Computed values

Within HSE06 on r2SCAN geometries, a Zn atom (bonded to 4 O at 1.92 to 2.02 Å) in a-In–Ga–Zn–O with cation ratio In:Ga:Zn = 1:3:2 (quenched structure 1, no defects) (remark: such values missed their lab check; a learned potential made the glass) is found to have a C_Q (e²qQ/h) of ⁶⁷Zn of 15.6 MHz.
Within LDA, 6.25 cat% Y-doped t-HfO₂ (P42/nmc) with charge-compensating vacancies on 1.56% of the oxygen sites and dopants filling, one after another, neighboring cation layers normal to the polar-phase b axis (fully relaxed Hf₃₀Y₂O₆₃ supercell) (remark: the tetragonal cell is distorted, and is tetragonal only on average) is found to have a shortest pseudocubic lattice parameter of 5.026 Å, a median of the three pseudocubic lattice parameters of 5.037 Å and a largest pseudocubic lattice parameter of 5.093 Å.
Cu replacing Hf in cubic HfC (Fm-3m, No. 225) was studied in optB86b-vdW on r2SCAN geometries (remark: not checked against measurements), where its Cu impurity formation energy, referenced to bulk Cu and bulk Hf equals 7.08 eV.
Within B2GP-PLYP-D3(BJ)//ωB97X-D3(BJ), the gas-phase dissociation SeH(NHMe) → SeH + NHMe (remark: not checked against measurements) is found to have an energy required to break the bond at T = 0 K of 2.15 eV.
HF/a-InGaZnO₄ (coverage 12.0 nm⁻², clean starting surface) (periodic surface cell, 1.16 nm² in area) was studied in r2SCAN+rVV10 (remark: a rebuilt layer, which a real surface needn't reach; one patch of a glass that a learned potential made), where its mean Bader charge before modification of surface O bonded to 1 H of the added atoms equals -1.26 e, its final-state mean Bader charge of surface oxygen bonded to 1 added H equals -1.28 e, its mean length of the intact back bonds to Ga, In, Zn before the modification (surface O bonded to 1 H of the added atoms) equals 1.942 Å and its mean length of the intact back bonds to Ga, In, Zn after the modification (surface O bonded to 1 H of the added atoms) equals 2.057 Å.
An O atom (neighbours Zn at 1.85 Å (which has 3 O), Zn at 1.97 Å (5 O), In at 2.08 Å (4 O); 2.81 Å from the defect) at an O vacancy holding one H (charge +1; as H on metal; the missing O was bonded to 1 In, 1 Ga and 2 Zn; nearest metals Ga at 1.9 Å, Zn at 2.0 Å, Zn at 2.4 Å, In at 2.8 Å and Zn at 3.6 Å) in a-In–Ga–Zn–O with cation ratio In:Ga:Zn = 1:3:6 was studied in LAK on r2SCAN geometries (remark: such values missed their lab check; a learned potential made the glass), where its ¹⁷O C_Q equals 5.43 MHz and its η (EFG) equals 0.27.
Tc replacing Ga in beta-Ga₂O₃ (Ga site type: 6 × O at mean 2.00 Å, spin polarization 1 μB at q = +3 and 2 μB at q = +2, metastable minimum used for q = +3) was studied in HISS (remark: the host also self-traps holes; such values missed their lab check), where its vertical photoionisation energy for hole release from charge state +3 equals 1.56 eV.
the *Ta(NH₂)I₅ + *H → *Ta(NH₂)I₄ + *HI step over N-terminated ε-phase TaN(10-11) was studied in r2SCAN+rVV10//rev-vdW-DF2 (remark: this method puts whole depositions too far uphill), where its Δ_rE for separately adsorbed species equals -1.05 eV.
Al(CH₃)₂ClI(ads) → Al(CH₃)₂Cl(ads) + I(ads) on θ-CuAl₂(001) (Al termination, Cl precoverage 8.2 nm⁻²) (slab area 1.46 × 10⁻¹⁴ cm² per cell) was studied in rev-vdW-DF2 (remark: this method missed its lab check on clean surfaces' barriers; the surface itself rearranges; the layer rearranges into a higher form than its reference, and a lower one may exist; only an estimate, as no saddle converged; it binds differently on the clean surface), where its difference in gas-referenced transition-state energy between the covered and clean surfaces (covered − clean) equals 1.70 eV.
Within scalar-relativistic LDA, an isolated pair of neutral As and In atoms (lowest electronic state found, classical scattering by the repulsive part of the potential, by centre-of-mass energy) (remark: not checked against measurements) is found to have a MTCS at 100 eV of 4.49 Å², a MTCS at 300 eV of 2.92 Å², a MTCS at 1000 eV of 1.65 Å² and a MTCS at 3000 eV of 0.861 Å².
Within transition-state theory on ωB97M(2)//PBE0-D3(BJ) with Lindemann falloff, the gas-phase reaction Al(Me-amd)I2 → Al(CH3)I2 + CH3NCNCH3 (Me-amd: N,N'-dimethylacetamidinate) (remark: the same calculation in ωB97M-V missed its lab check on main-group rates; the saddle lies below the separated products; a bond opens before this saddle, over an unknown barrier) is found to have a log10 of the upper-bound first-order rate constant (s⁻¹) at 300 °C under 100 Pa of N₂ of -10.3.
the reaction CH3NHCCH* → CH3NCCH* + H* on Al/Co-terminated CoAl(110) was studied in r2SCAN+rVV10//rev-vdW-DF2 (remark: not checked against measurements; the slab's lower magnetic state isn't used), where its Δ_rE for separately adsorbed species equals -0.13 eV.
Within PBE0-D3(BJ)/SMD//B3LYP-D4, Si-Si dimer bond cleavage by aqueous OH⁻ at SiF-Si in the H-terminated nine-atom Si(100) cage cluster model of silicon (with 3 extra explicit water molecules and 1 M etchant, via an associative route) (remark: this method missed its lab check; the change with temperature is unreliable) is found to have a lg(k/s⁻¹) per bond from Eyring theory at 80 °C and c(etchant) = 1 mol/L of 5.0.
the gas-phase dissociative electron attachment e⁻ + Sc(OMe)3 → Sc(OMe)2 + OCH3⁻ was studied in ωB97M-V//ωB97X-D3(BJ) (remark: not checked against measurements), where its 0 K thermochemical threshold energy equals 3.37 eV.
Ca substituting for Al at an intrinsic stacking fault (ISF) on (111) in cubic AlSb (F-43m, No. 216) (net charge -1, measured from its energy in the bulk on whichever side of the polar fault is lower in energy) was studied in PBEsol on rescaled r2SCAN geometries (VASP) (remark: not checked against measurements; uncertain by about 0.005 eV from the potential step across the fault), where its site energy at 0.5 Å from the fault center toward the cation face (hexagonal stacking) equals -0.112 eV and its site energy at 3.1 Å from the fault center toward the anion face (hexagonal stacking) equals -0.042 eV.
Within rev-vdW-DF2, the loss of one H atom from adsorbed SiH₃Br to the Mo(110) surface, leaving SiH₂Br* and H* (remark: not checked against measurements) is found to have a Δ_rE for separately adsorbed species of -0.41 eV.